An I atom (in I2Si; bonded to Si, and to Co of the surface) of reacted SiI4 (split into I2Si (on Co and Si) and 2 × I (on Co and Si)) on bare CoSi2(111), ending in a Si-Co-Si trilayer (coverage 0.91 per nm²) was studied in PBEsol ΔSCF on r2SCAN+rVV10 geometries (remark: its lab check passed, but had no case like this; other products may be lower), where its I 3d5/2 binding energy (referenced to the Fermi level, calibrated to one measured line) equals 620.06 eV.